First-principles data

| Crystal | Space group | System | Functional | Remark | Result |
|---|---|---|---|---|---|
| TiSn2Pt2Se10 | P3m1, #156 | point defect Li_i^{0}, cell size N_atoms = 45 | DFT (PBEsol) | - | theoretical HOMO-LUMO gap 0.000 eV |
| ε-FeSi | P213 | Ni substituting for Si, 1 in 16 | sX-LDA | doubtful: the moment doesn't fit the electron count, so bands are partly filled on this k-mesh | theoretical HOMO-LUMO gap 0.000 eV; total spin magnetic moment of the cell 49.5 Bohr magnetons; largest local magnetic moment (spin contribution) 3.497 Bohr magnetons |
| Rb2P3 | Fmmm, #69 | point defect v_P^{0} (site 1 of 2), cell size N_atoms = 30 | DD-r2SCANH | - | theoretical HOMO-LUMO gap 1.382 eV; total spin magnetic moment of the cell 1 Bohr magnetons; largest local magnetic moment (spin contribution) 0.161 Bohr magnetons |
| Rb2PdF3Br | Amm2, #38 | - | hybrid DFT (HSE06) | - | theoretical HOMO-LUMO gap 3.159 eV |
| RbKSr2I6 | R3, #146 | point defect Se_I (site 1 of 2), 1 in every 18 substituted | DD-RSH-CAM | - | theoretical HOMO-LUMO gap 3.516 eV; total spin magnetic moment of the cell 1 Bohr magnetons; largest local magnetic moment (spin contribution) 0.547 Bohr magnetons |
| Al7As6Sb | R3m | neutral As vacancy (site 1 of 6), 42-atom cell | hybrid DFT (HSE06) | - | theoretical HOMO-LUMO gap 0.000 eV |
| VN (vanadium nitride) | I41md, #109 | point defect Pb_V, 1 in every 18 substituted | DFT-LDA | doubtful: the moment doesn't fit the electron count, so bands are partly filled on this k-mesh | theoretical HOMO-LUMO gap 0.000 eV |
| Ca3Cu2Zn2P4 | P-3m1, #164 | point defect Ca_Zn^{0}, cell size N_atoms = 44 | DFT-LDA | - | theoretical HOMO-LUMO gap 0.000 eV |
| TiPt4S10 | P-3m1, #164 | point defect v_Pt^{0} (site 1 of 2), cell size N_atoms = 45 | vdW-DF-cx | - | theoretical HOMO-LUMO gap 0.000 eV |
| Hf2SnSe5Te | Cm, #8 | point defect v_Se^{0} (site 4 of 5), cell size N_atoms = 27 | HSE06+D3(BJ) | - | theoretical HOMO-LUMO gap 0.000 eV |
| CuAl3As2Se2 | P-4m2, #115 | point defect Ge_Al (next to 2 As and 2 Se), 1 in every 12 substituted | r2SCAN+D3(BJ) | - | theoretical HOMO-LUMO gap 0.000 eV |
| HfTiNiSi2 | I-4m2, #119 | - | hybrid DFT (HSE06) | - | theoretical HOMO-LUMO gap 0.000 eV |
| Ge9Si5 | Cm, #8 | point defect v_Ge^{0} (site 3 of 9), cell size N_atoms = 42 | DFT (PBEsol) | - | theoretical HOMO-LUMO gap 0.000 eV |
| Hf2Sn2S5Se3 | Pm | neutral Sn-on-S antisite (site 2 of 5), 24-atom cell | optB86b-vdW | doubtful: the cells may differ in a second way, such as a distortion that only some of them made, so their differences needn't come from the stated change | theoretical HOMO-LUMO gap 0.000 eV |
| ScAsSe | I4/mmm | neutral C interstitial, 30-atom cell | mBEEF | - | theoretical HOMO-LUMO gap 0.000 eV |
| Hg2Zn3Te5 | Cm, #8 | point defect Al_Hg (site 1 of 2), 1 in every 6 substituted | DFT (PBEsol) | - | theoretical HOMO-LUMO gap 0.000 eV |
| In2BAs3 | P3m1, #156 | point defect Cd_In (site 4 of 4), 1 in every 16 substituted | hybrid DFT (HSE06) | doubtful: a hybrid seldom loses a moment, so this one has probably kept a false state from its start | theoretical HOMO-LUMO gap 0.000 eV; total spin magnetic moment of the cell 0.011 Bohr magnetons; largest local magnetic moment (spin contribution) 0.002 Bohr magnetons |
| AgC4NH3I | P-1, #2 | point defect Ga_C (site 3 of 4), 1 in every 16 substituted | HSE06+D3(BJ) | - | theoretical HOMO-LUMO gap 1.288 eV; total spin magnetic moment of the cell 1 Bohr magnetons; largest local magnetic moment (spin contribution) 0.232 Bohr magnetons |
| RbGeFBr2 | P21/m | neutral F vacancy, 40-atom cell | r2SCAN+D3(BJ) | - | theoretical HOMO-LUMO gap 1.660 eV |
| olivine manganese(III) phosphate | - | - | hybrid DFT (HSE06) | not the ground state | theoretical HOMO-LUMO gap 1.993 eV; largest local magnetic moment (spin contribution) 3.770 Bohr magnetons |
| CaV2O5 | P21/m, #11 | - | hybrid DFT (HSE06) | - | theoretical HOMO-LUMO gap 3.330 eV; largest local magnetic moment (spin contribution) 1.002 Bohr magnetons |
| MgHgZnS3 | C2, #5 | point defect Sb_Hg, 1 in every 5 substituted | hybrid DFT (HSE06) | - | theoretical HOMO-LUMO gap 0.943 eV; total spin magnetic moment of the cell 1 Bohr magnetons; largest local magnetic moment (spin contribution) 0.485 Bohr magnetons |
| In5AlP4Sb2 | Pmm2, #25 | point defect Al_Sb^{0}, cell size N_atoms = 24 | r2SCAN+D3(BJ) | - | theoretical HOMO-LUMO gap 0.000 eV |
| MgVO3 | Cmcm, #63 | - | DD-r2SCANH | - | theoretical HOMO-LUMO gap 5.532 eV; largest local magnetic moment (spin contribution) 1.041 Bohr magnetons |
| Sn3Si4Ge7 | R3, #146 | point defect v_Ge^{0} (site 2 of 3), cell size N_atoms = 28 | HLE16 | doubtful: the moment doesn't fit the electron count, so bands are partly filled on this k-mesh | theoretical HOMO-LUMO gap 0.000 eV |
| SnZnSeTe | Cm | - | DFT-LDA | - | theoretical HOMO-LUMO gap 0.111 eV |
| Ga7P3AsSb3 | P1 | neutral P vacancy (site 1 of 3), 42-atom cell | r2SCAN+D4 | - | theoretical HOMO-LUMO gap 0.000 eV |
| AgCuZnSnTe4 | I-4, #82 | - | MS1 | - | theoretical HOMO-LUMO gap 0.000 eV |
| Ge3Si | Pmmn | neutral Si vacancy, 32-atom cell | r2SCAN+rVV10 | - | theoretical HOMO-LUMO gap 0.000 eV |
| SrV4O10 | P-1, #2 | point defect Pt_V (site 3 of 4), 1 in every 8 substituted | r2SCANh | - | theoretical HOMO-LUMO gap 1.349 eV; total spin magnetic moment of the cell 3 Bohr magnetons; largest local magnetic moment (spin contribution) 0.748 Bohr magnetons |
| keatite (silica) | P43212, #96 | point defect v_Si^{0} (site 2 of 2), cell size N_atoms = 36 | HISS | - | theoretical HOMO-LUMO gap 4.588 eV; total spin magnetic moment of the cell 4 Bohr magnetons; largest local magnetic moment (spin contribution) 0.765 Bohr magnetons |
| CaMg6VO8 | P4/mmm, #123 | point defect Va_O^{0} (next to 5 Mg and 1 V), cell size N_atoms = 32 | SCAN0 | - | theoretical HOMO-LUMO gap 4.062 eV; total spin magnetic moment of the cell 5.999 Bohr magnetons; largest local magnetic moment (spin contribution) 2.640 Bohr magnetons |